According to HISS + one-dimensional multiphonon theory with HSE06 coupling, Pb_Si in β-N₄Si₃ (spin-polarized, total moment 0 μB at charge state 0 and 1 μB at charge state -1) (remark: one charge is never the lowest (negative U); such values missed their lab check badly, and real capture can be far faster) has an electron-capture cross section of the 0 charge state at 300 K, direct multiphonon process of 2.8e-18 cm².
According to HISS + one-dimensional multiphonon theory with HSE06 coupling, C on Si's site in alpha-quartz SiO2 in P3221 (net spin 1 μB at charge +1 and 0 μB at charge 0) (remark: one vibration describes it poorly; the carrier changes its orbital on the way; from an extrapolated curve; near or past the s-wave limit, so it only shows fast capture; such values missed their lab check badly, and real capture can be far faster) has a σp(T = 300 K) for direct multiphonon capture of a hole at a defect of charge 0 of 5.5e-20 cm².
At the HSE06 + one-dimensional multiphonon theory level, a V_O-Mg_Zn pair in GaInO₄Zn in P2/m (ordered cations, at the O site with nearest neighbours 3 In + 1 Zn (d_avg = 2.12 Å), spin moment 0 μB in the +2 charge state and 1 μB in the +1 charge state) (remark: one charge is never the lowest (negative U); the pair isn't bound at some charges; from an extrapolated curve; near or past the s-wave limit, so it only shows fast capture; such values missed their lab check badly, and real capture can be far faster) shows an electron-capture cross section of the +2 charge state at 300 K, direct multiphonon process of 5.7e-13 cm², an electron-capture cross section of the +2 charge state at 150 K, direct multiphonon process of 3.4e-13 cm², an electron-capture cross section of the +2 charge state at 450 K, direct multiphonon process of 6.4e-13 cm², a nonradiative electron capture coefficient at 300 K, direct multiphonon emission, for a center initially in charge state +2 of 1.3e-05 cm³/s and an activation energy of the electron capture cross-section near 300 K, charge state +2 of 0.01 eV.
At the HSE06 + one-dimensional multiphonon theory level, Y on Hf's site in HfO2 in Pca21 (net spin 1 μB at charge 0 and 0 μB at charge -1) (remark: the same atoms are lower as another defect; from an extrapolated curve; near or past the s-wave limit, so it only shows fast capture; such values missed their lab check badly, and real capture can be far faster) shows a σp(T = 300 K) for direct multiphonon capture of a hole at a defect of charge -1 of 1.1e-13 cm², a σp(T = 150 K) for direct multiphonon capture of a hole at a defect of charge -1 of 1.5e-13 cm², a σp(T = 450 K) for direct multiphonon capture of a hole at a defect of charge -1 of 8.7e-14 cm², a hole capture coefficient Cp at 300 K by direct multiphonon capture, initial charge state -1 of 6.7e-07 cm³/s and an apparent activation energy Eσ for hole capture at charge -1, from the cross-section near 300 K of -0.01 eV.
According to HISS + one-dimensional multiphonon theory with HSE06 coupling, V_Ga in zinc-blende AsGa in F4̄3m (spin-polarized, total moment 3 μB at charge state 0 and 2 μB at charge state -1) (remark: the spin is unsure; from an extrapolated curve; near or past the s-wave limit, so it only shows fast capture; such values missed their lab check badly, and real capture can be far faster) has a σp(T = 300 K) for direct multiphonon capture of a hole at a defect of charge -1 of 3.1e-13 cm².
At the r2SCAN + one-dimensional multiphonon theory with HSE06 coupling level, a vacancy of C next to a vacancy of C in 4H-SiC in P63mc (on the quasi-cubic site of C and the quasi-cubic site of C, net spin 0 μB at charge 0 and 1 μB at charge -1) (remark: from an extrapolated curve; such values missed their lab check badly, and real capture can be far faster) shows an electron-capture cross section of the 0 charge state at 300 K, direct multiphonon process of 1.2e-15 cm².
At the HSE06 + one-dimensional multiphonon theory level, Pt_Ga in alpha-GaN (spin-polarized, total moment 1 μB at charge state +2 and 2 μB at charge state +1) (remark: such values missed their lab check badly, and real capture can be far faster) shows a σp(T = 300 K) for direct multiphonon capture of a hole at a defect of charge +1 of 9.2e-17 cm², a σp(T = 150 K) for direct multiphonon capture of a hole at a defect of charge +1 of 2.3e-17 cm², a σp(T = 450 K) for direct multiphonon capture of a hole at a defect of charge +1 of 1.6e-16 cm², a hole capture coefficient Cp at 300 K by direct multiphonon capture, initial charge state +1 of 9.3e-10 cm³/s and an apparent activation energy Eσ for hole capture at charge +1, from the cross-section near 300 K of 0.04 eV.
At the HISS + one-dimensional multiphonon theory with HSE06 coupling level, Ga_P in zinc-blende InP in F4̄3m (spin-polarized, total moment 2 μB at charge state 0 and 1 μB at charge state -1) (remark: the spin is unsure; the carrier changes its orbital on the way; from an extrapolated curve; other routes probably dominate; depends on where the coupling is taken; such values missed their lab check badly, and real capture can be far faster) shows an electron-capture cross section of the 0 charge state at 300 K, direct multiphonon process of 6e-22 cm².
According to r2SCAN + one-dimensional multiphonon theory with HSE06 coupling, Nᵢ in c-Si (total magnetization (μB): 1 for q = 0, 0 for q = -1, metastable minimum for q = 0) (remark: from an extrapolated curve; other routes probably dominate; such values missed their lab check badly, and real capture can be far faster) has a σp(T = 300 K) for direct multiphonon capture of a hole at a defect of charge -1 of 4.9e-14 cm².
According to HISS + one-dimensional multiphonon theory with HSE06 coupling, Fe_C in C in Fd3̄m (spin-polarized, total moment 1 μB at charge state +1 and 0 μB at charge state 0) (remark: from an extrapolated curve; other routes probably dominate; depends on where the coupling is taken; such values missed their lab check badly, and real capture can be far faster) has a σp(T = 300 K) for direct multiphonon capture of a hole at a defect of charge 0 of 7.5e-23 cm².
According to HSE06 + one-dimensional multiphonon theory, a Hᵢ-C_Ge pair in diamond-cubic Ge in Fd3̄m (total magnetization (μB): 1 for q = 0, 0 for q = -1, metastable minimum for q = 0) (remark: it has rearranged away from the named sites; from an extrapolated curve; near or past the s-wave limit, so it only shows fast capture; such values missed their lab check badly, and real capture can be far faster) has a σp(T = 300 K) for direct multiphonon capture of a hole at a defect of charge -1 of 1.3e-13 cm², a σp(T = 150 K) for direct multiphonon capture of a hole at a defect of charge -1 of 1.5e-13 cm², a σp(T = 450 K) for direct multiphonon capture of a hole at a defect of charge -1 of 1e-13 cm², a hole capture coefficient Cp at 300 K by direct multiphonon capture, initial charge state -1 of 2.5e-06 cm³/s and an apparent activation energy Eσ for hole capture at charge -1, from the cross-section near 300 K of -0.01 eV.
According to DD-r2SCAN + one-dimensional multiphonon theory with HSE06 coupling, P on O's site in MgO in Fm-3m (net spin 1 μB at charge +2 and 2 μB at charge +1) (remark: one charge is never the lowest (negative U); a lower electronic state was found; one vibration describes it poorly; other routes probably dominate; such values missed their lab check badly, and real capture can be far faster) has an electron-capture cross section of the +2 charge state at 300 K, direct multiphonon process of 9.8e-22 cm².
According to DD-r2SCAN + one-dimensional multiphonon theory with HSE06 coupling, N_O in wurtzite OZn (spin-polarized, total moment 2 μB at charge state +1 and 1 μB at charge state 0) (remark: one charge is never the lowest (negative U); from an extrapolated curve; near or past the s-wave limit, so it only shows fast capture; such values missed their lab check badly, and real capture can be far faster) has a σp(T = 300 K) for direct multiphonon capture of a hole at a defect of charge 0 of 3.7e-14 cm².
According to HISS + one-dimensional multiphonon theory with HSE06 coupling, Hg_Zr in monoclinic O₂Zr (total magnetization (μB): 0 for q = 0, 1 for q = -1, metastable minimum for q = 0) (remark: a lower electronic state was found; one charge is never the lowest (negative U); the carrier changes its orbital on the way; the host also self-traps holes; from an extrapolated curve; near or past the s-wave limit, so it only shows fast capture; such values missed their lab check badly, and real capture can be far faster) has a σp(T = 300 K) for direct multiphonon capture of a hole at a defect of charge -1 of 3.5e-15 cm².
According to r2SCAN + one-dimensional multiphonon theory with HSE06 coupling, vanadium at the In position in bixbyite In₂O₃ (In site with 6 O ligands, mean bond length 2.19 Å, net spin moment 0 μB when the charge is +2 and 1 μB when it is +1) (remark: the host also self-traps holes; the repulsion is overstated; such values missed their lab check badly, and real capture can be far faster) has a σp(T = 300 K) for direct multiphonon capture of a hole at a defect of charge +1 of 2e-22 cm².
At the HSE06 + one-dimensional multiphonon theory level, Os on Al's site in alpha-Al2O3 in R-3c (net spin 1 μB at charge -4 and 2 μB at charge -5, in a metastable form at charge -4) (remark: one charge is never the lowest (negative U); the same atoms are lower as another defect; a lower electronic state was found; an unsure charge correction; the repulsion is overstated; such values missed their lab check badly, and real capture can be far faster) shows an electron-capture cross section of the -4 charge state at 300 K, direct multiphonon process of 1e-22 cm², an electron-capture cross section of the -4 charge state at 450 K, direct multiphonon process of 9.1e-22 cm², a nonradiative electron capture coefficient at 300 K, direct multiphonon emission, for a center initially in charge state -4 of 1.9e-15 cm³/s and an activation energy of the electron capture cross-section near 300 K, charge state -4 of 0.15 eV.